Simulation summary

1. CdZnSSe [Cm], +1% isotropic strain within the (001) plane: BLYP+D3(BJ) strain energy per atom 0.869 meV atom⁻¹, mean in-plane stress σ_∥ (positive = tensile) 0.651 GPa